DFT-PBEsol gives a neutral H interstitial in SnGe3 (space group P3m1) (36-atom cell) a DOS within ~0.4 eV of EF of 0.165 states/eV per atom.
DFT (r2SCAN) gives a neutral vacancy on the gallium sublattice in hexagonal Be3 Ga1 (space group P-6m2, No. 187) (48-atom supercell) a DOS within ~0.4 eV of EF of 0.209 states/eV per atom.
DFT-PBE gives monoclinic Mo1 O8 Ta3 (space group Cm, No. 8) a DOS within ~0.4 eV of EF of 0.242 states/eV per atom and a near-EF spin polarization of -23.59 %.
DFT (r2SCAN) predicts that boron incorporated on the germanium sublattice (site 2 of 2) in trigonal C3 Ge2 Pb1 (space group P3m1, No. 156) (substituted fraction x = 1/8) has a DOS within ~0.4 eV of EF of 0.083 states/eV per atom.
DFT-PBEsol gives YRe2SiC (space group Cmcm) a DOS within ~0.4 eV of EF of 0.483 states/eV per atom.
r2SCAN+rVV10 predicts that tantalum incorporated on the niobium sublattice in WC-type niobium(III) nitride (25% Ta-doped) has a DOS within ~0.4 eV of EF of 0.085 states/eV per atom.
DFT-PBEsol gives magnesium incorporated on the sodium sublattice in tetragonal Al1 Na1 Si1 (space group P4/nmm, No. 129) (12.5% Mg-doped) a DOS within ~0.4 eV of EF of 0.198 states/eV per atom.
DFT-PBEsol gives FeCoNi2 (space group Cm) a DOS within ~0.4 eV of EF of 1.256 states/eV per atom, a near-EF spin polarization of -48.45 % and a largest atomic spin magnetic moment of 2.329 μ_B.
DFT-PBEsol gives a neutral vacancy on the aluminum sublattice (site 1 of 6) in orthorhombic Al12 Nb1 Ta1 Ti2 (space group Pmmm, No. 47) (32-atom supercell) a DOS within ~0.4 eV of EF of 0.446 states/eV per atom.
DFT-PBE gives sulfur incorporated on the nitrogen sublattice (next to 1 Al and 3 Ga) in trigonal Al1 Ga3 N3 P1 (space group P3m1, No. 156) (substituted fraction x = 1/12) a DOS within ~0.4 eV of EF of 0.086 states/eV per atom.
PBEsol+SOC gives tetragonal Zr2Si (dizirconium silicide) (space group I4/mcm, No. 140) a DOS within ~0.4 eV of EF of 0.568 states/eV per atom.
DFT-PBE gives a neutral vacancy on the tantalum sublattice (site 3 of 3) in orthorhombic N3 Nb1 Ta2 (space group Pmm2, No. 25) (24-atom supercell) a DOS within ~0.4 eV of EF of 0.260 states/eV per atom.
DFT-PBEsol predicts that a neutral Ga vacancy in A15 Mo3Ga (space group Pm-3n) (32-atom cell) has a DOS within ~0.4 eV of EF of 0.470 states/eV per atom.
DFT (LDA) gives a neutral vacancy on the carbon sublattice in tetragonal yttrium dicarbide (24-atom supercell) a DOS within ~0.4 eV of EF of 0.243 states/eV per atom.
DFT-PBE gives monoclinic Hf1 N6 Nb3 Ta2 (space group Pm, No. 6) a DOS within ~0.4 eV of EF of 0.275 states/eV per atom.
DFT-PBEsol predicts that cubic Al2 Co1 Ru1 (space group Fm-3m, No. 225) (remark: doubtful) has a DOS within ~0.4 eV of EF of 0.515 states/eV per atom.
DFT-PBE gives a neutral N interstitial in Ag (space group Fm-3m) (27-atom cell) (remark: doubtful) a DOS within ~0.4 eV of EF of 0.308 states/eV per atom.
DFT-PBE gives N substituting for O (site 2 of 4) in BaSrRu2O6 (space group Amm2) (1 in 18) a DOS within ~0.4 eV of EF of 0.524 states/eV per atom, a near-EF spin polarization of -2.05 % and a largest atomic spin magnetic moment of 0.330 μ_B.
DFT-PBEsol gives monoclinic Hf1 N6 Nb4 Ta1 (space group Pm, No. 6) a DOS within ~0.4 eV of EF of 0.279 states/eV per atom.
rev-vdW-DF2 predicts that rhombohedral Ni3 Pb1 S2 Sn1 (space group R-3m, No. 166) (remark: doubtful) has a DOS within ~0.4 eV of EF of 0.484 states/eV per atom.
DFT (LDA) gives hexagonal TaN (tantalum(III) nitride) (space group P6_3/mmc, No. 194) a DOS within ~0.4 eV of EF of 0.160 states/eV per atom.
DFT-PBE gives O substituting for N (next to 3 Hf and 3 Zr) in HfZr3N4 (space group P-6m2) (1 in 16) a DOS within ~0.4 eV of EF of 0.280 states/eV per atom.
DFT-PBE gives Pb substituting for Sn (11-fold site) in Sn (space group Cmce) (12.5% Pb) a DOS within ~0.4 eV of EF of 0.571 states/eV per atom.
DFT (r2SCAN) gives iron incorporated on the copper sublattice in monoclinic Al2 Cu1 Ni1 (space group Cm, No. 8) (16.7% Fe-doped) a DOS within ~0.4 eV of EF of 0.290 states/eV per atom, a near-EF spin polarization of -10.80 %, a total magnetic moment per cell of 1.69 μ_B and a largest atomic spin magnetic moment of 1.814 μ_B.